Computed values

## OH-terminated amorphous HfO2 (6.7 OH nm⁻²), band of the O-H stretch of hydrogen-bonded OH bonded to two Hf (the lower in wavenumber of 2 such; one mode per cell) at the reacting site after the step O-H* + MoO2Cl2 → O-MoO2Cl* + HCl, supercell cross-section 1.2 nm²
PBEsol results
remark: not checked against measurements; one small patch, and a learned potential made the glass; the product may have lower forms; rough, from few k-points
IR intensity per cell summed over both in-plane directions: 850 km/mol

## the reaction Pt(CH3)3Cp(g) + CH3CH2I(g) + 2 H2(g) → Pt(s) + CpH(g) + C2H4(g) + 3 CH4(g) + HI(g)
rev-vdW-DF2 results
remark: this method missed its lab check, putting depositions too far uphill
electronic energy of reaction: -2.22 eV
reaction free energy ΔG(T = 200 °C, pi = 1 bar for each gas): -3.43 eV
reaction free energy ΔG(T = 300 °C, pi = 1 bar for each gas): -3.69 eV
reaction free energy ΔG(T = 400 °C, pi = 1 bar for each gas): -3.93 eV

## gallium mononitride (P6_3mc), Ga primary knock-on atom (PKA), wurtzite lattice, 4 N nearest neighbours, simulation cell of 192 atoms at 0 K, initial velocity at roughly 3° to [0001] and 3° to the direction towards a bonded neighbour, along a line passing 0.1 Å from the N atom 1.9 Å in front, a single 42.8 eV recoil event
r2SCAN results
remark: not checked against measurements
stored energy of the relaxed damage: 8.15 eV

## the reaction (CH3)2NNH2* → CH3N(CH2)NH2* + H* on Ru(0001) precovered with 1.3 cod per nm², 1.59 nm² cell, cod: 1,5-cyclooctadiene
optB88-vdW//rev-vdW-DF2 results
remark: the same calculation in rev-vdW-DF2 missed its lab check on clean surfaces' barriers; the clean surface's cell may differ in width
change in transition-state energy from the clean surface, with both energies relative to the gas: 0.40 eV

## NO adsorbed on a (111) rhodium surface already carrying 1.9 ethylcyclopentadienyl ligands per square nanometer, cell cross-section 1.57 nm^2
rev-vdW-DF2 results
remark: this method missed its lab check on clean surfaces; the clean surface's cell may differ in width
ΔΔE_ads vs. clean surface (positive = weaker binding): -0.14 eV

## amorphous In-Ga-Zn oxide (In:Ga:Zn = 2:1:1), Zn atom (bonded to 4 O; 2.15 Å from the defect) at an O vacancy with one H 3.1 Å away (charge -1; as H on metal; the missing O was bonded to 1 Ga and 2 Zn; the metals nearest to the vacant site are Zn at 1.6 Å, Ga at 1.6 Å, Zn at 2.2 Å, Zn at 2.6 Å and In at 3.3 Å)
r2SCAN results
remark: such values missed their lab check; a learned potential made the glass; the structure isn't a minimum in HSE06; it may ionize in a larger cell; metals trap two of the electrons, and in HSE06 such forms are almost never as stable as charge +1
C_Q(⁶⁷Zn): -27.5 MHz
EFG asymmetry parameter η: 0.46

## monoclinic zirconium(IV) oxide, nitrogen interstitial (N_i), spin state with total moment 1 μB for defect charge +4 and 0 μB for defect charge +3, metastable form of the defect at charge +4
HISS results
remark: one charge is never the lowest (negative U); the host also self-traps holes; such barriers missed their lab check, and real ones can be far lower
classical barrier for hole capture at charge state +3 (configuration-coordinate diagram): 0.15 eV

## half-monolayer (2×1) phase of O in triply coordinated sites on Mo(110), Cl atom (in Cl4Ta; bonded to Ta, and to Mo of the surface) of reacted TaCl5 (split into Cl4Ta (on Mo and O) and Cl (on Mo)), 0.89 nm⁻² coverage
PBEsol ΔSCF on r²SCAN+rVV10 geometries results
remark: not checked against measurements; other products may be lower
ΔEB(Cl 2p3/2) + Φ(adsorbate-free surface), relative to the average over 5 Cl bonded to Ta in gaseous TaCl5: -1.81 eV

## amorphous multicomponent oxide with In, Ga and Zn cations in a mole ratio of 2:3:1, Ga atom (bonded to 4 O; 3.06 Å from the defect) at an O vacancy holding two H (charge 0; as two H on metals; the missing O was bonded to 1 In, 2 Ga and 1 Zn; nearest metals Ga at 2.0 Å, Ga at 2.2 Å, In at 2.3 Å, Zn at 2.8 Å and Ga at 3.4 Å)
r2SCAN results
remark: not checked against measurements; a learned potential made the glass; with the core hole its sign may differ
initial-state Ga 1s core-level binding energy shift relative to the Ga average in the defect-free film: 0.00 eV
initial-state gallium 1s core-electron binding energy minus that of the same atom without the defect: -0.14 eV

## AlN(10-10), with one OH on each top Al and one H on each top N, band of the bend of OH bonded to Al (mixed with the Al-O stretch of OH bonded to Al; 3 modes per cell) at the reacting site before the step O-H* + SiMe3(NMe2) → O-SiMe3* + HNMe2, 0.9 nm² cell
r²SCAN+rVV10 results
intensity-weighted ⟨ν̃_harm⟩: 838 cm^-1
harmonic wavenumber ν̃ of the deuterated analogue (D instead of H): 614 cm^-1

## amorphous InGaZnO4 of low density (5.53 g/cm³), O atom (bonded to 2 In and 2 Zn; 3.59 Å from the defect) at interstitial H (charge +1; as a hydroxyl; nearest metals In at 2.7 Å, In at 2.8 Å, In at 3.0 Å, Ga at 3.2 Å and Ga at 3.3 Å)
r2SCAN results
remark: not checked against measurements; a learned potential made the glass; includes a lasting rearrangement of the glass; without the cell's charged background, about 0.2 eV higher per unit of positive charge; with the core hole its sign may differ
initial-state O 1s core-level binding energy shift relative to the O average in the defect-free film: -0.22 eV
initial-state oxygen 1s core-electron binding energy minus that of the same atom without the defect: -0.04 eV

## amorphous multicomponent oxide with In, Ga and Zn cations in a mole ratio of 1:4:1, H atom (neighbours In at 1.84 Å (which has 5 O), Zn at 1.92 Å (3 O); nearest O at 2.73 and 2.75 Å) at an O vacancy holding one H (charge -1; as H on metal; the missing O was bonded to 1 In, 2 Ga and 1 Zn; nearest metals Zn at 2.1 Å, In at 2.2 Å, Ga at 2.2 Å, Ga at 2.8 Å and Zn at 3.1 Å)
HSE06 on r²SCAN geometries results
remark: such values missed their lab check, which had only other elements; a learned potential made the glass; it may ionize in a larger cell; metals trap two of the electrons, and in HSE06 such forms are almost never as stable as charge +1
nuclear quadrupole coupling constant C_Q of ²H: 0.050 MHz
EFG asymmetry parameter η: 0.21